Computed values

Crystal & Space group & Method & Result \\
\hline
SrMo2O5 & P-1 & r²SCAN & formation energy -2.46 eV per atom \\
Al$_3$CoO$_4$F$_4$ & #25 & r2SCAN+U+rVV10 & volume 9.8 Å³ per atom \\
AlCr$_2$TiN$_4$ (aluminum chromium titanium nitride) & #74 & r²SCAN & magnetic moment 0.25 μB per atom \\
Mn$_2$Ge (manganese germanide) & #194 & r²SCAN & volume 14.4 Å³ per atom \\